First-principles data

Formula & Space group & Case & Method & Remark & Result \\
\hline
TiSiC2 & P-4m2 & P = 3 GPa & LDA & - & atomic volume 11.2 Å^3/atom \\
WMo3Se8 & P-6m2 & +0.75% uniaxial strain along [11-20] & GFN1-xTB (tight binding) & doubtful: it relaxed to a cell whose proportions differ from the given one's by over 8% & atomic volume 19.8 Å^3/atom \\
Ga3Al2AsSb4 & Imm2 & - & AM05 & doubtful: the gap is so narrow that the bands may be inverted & harmonic mean of the directional hole effective masses 0.068 m_e \\
LiIn2SbTe2 & I-4m2 & - & PBEsol & without LO-TO splitting & ω_max(Γ) 335 1/cm \\
RhNiAl2 & Cm & - & MACE-MPA-0 (machine-learned potential) & without LO-TO splitting & ω_max(Γ) 330 1/cm \\
Mg2HgZnSe4 & Pmm2 & - & r2SCAN+D3(BJ) & doubtful: it includes the strain energy of another functional's geometry & formation energy per atom -0.98 eV atom⁻¹ \\
CrTiCN & R3m & P = 7.5 GPa & r²SCAN & - & a-axis length 2.988 Å; lattice constant c 14.22 Å; density ρ 5.702 g/cm³; mean nearest-neighbour (NN) spacing 2.067 Å \\
Zr4AgGa & I422 & - & r²SCAN & - & atomic volume 20.8 Å^3/atom \\
Ti2PdAg & P4/mmm & - & PBEsol & - & bulk modulus B 148 GPa \\
Ni2AgIn & P4/mmm & - & r²SCAN & doubtful & mean Fermi velocity ⟨vF⟩ 4.609 10⁵ m/s \\
TiWGe4 & F222 & - & r2SCAN+SOC & - & calculated VBM–CBM gap 0.00 eV \\
NbCoCu4 & F-43m & - & WC & - & DOS near EF (about ±0.2 eV) 0.427 states/eV per atom \\
AuC2N3 & Cmcm & ε_biax = -1.2% in the (001) plane & HSE06+D3 & - & calculated VBM–CBM gap 3.57 eV \\
YV2Ga2 & I4/mmm & P = 5 GPa & HISS & - & minimum optical phonon frequency ω_min at the Γ point (imaginary modes negative) 156.9 1/cm \\
CaNi2Si2N & I4/mmm & - & HSE06 & - & formation energy per atom -0.77 eV atom⁻¹ \\
CsKO2Cl & Cm & constrained to the CsRbO2Cl lattice & HSE06 & without LO-TO splitting & ω_max(Γ) 1257 1/cm \\
Si2CGe & Pmm2 & ε = -2.25% along [010], all other strain components zero & optB86b-vdW & - & calculated VBM–CBM gap 0.00 eV \\
AgGa5Te8 & P-42m & - & PET-OMat-S (machine-learned potential) & - & atomic volume 32.4 Å^3/atom \\
ordered CdS0.75Te0.25 & Pmn21 & - & r²SCAN & - & atomic volume 27.6 Å^3/atom \\
Ta3IrNi2 & P4/mmm & - & optB88-vdW & - & DOS near EF (about ±0.4 eV) 0.906 states/eV per atom \\
RbKAuAs & Amm2 & - & OFR2 & - & electron effective mass m* 0.32 m_e \\
TlCdFI2 & P21/m & - & rVV10 & - & minimum optical phonon frequency ω_min at the Γ point (imaginary modes negative) 30.42 1/cm \\
Hf2NbGe & P4/mmm & - & HSE06 & - & DOS near EF (about ±0.2 eV) 0.526 states/eV per atom; mean Fermi velocity ⟨vF⟩ 4.334 10⁵ m/s \\
GaAlInB2N5 & Cm & ε_biax = -1.6% in the (001) plane & DD-r2SCANH & - & calculated VBM–CBM gap 3.69 eV \\